DFT results

formula & symmetry & case & method & lowest optical phonon at the zone centre (negative if imaginary) [cm⁻¹] \\
\hline
orthorhombic K3 Nb2 O9 Ta1 & Amm2 & - & MACE-MPA-0 (machine-learned potential) & -81.11 \\
WSSe & - & sheet & MACE-MPA-0 (machine-learned potential) & 94.14 \\
CoAuSn8 & C222 & - & SevenNet-0 (machine-learned potential) & 28.78 \\
tetragonal Cd1 Li2 S4 Sn1 & I4̄2m & - & PET-OMat-S+D3(BJ) (machine-learned potential) & 69.80 \\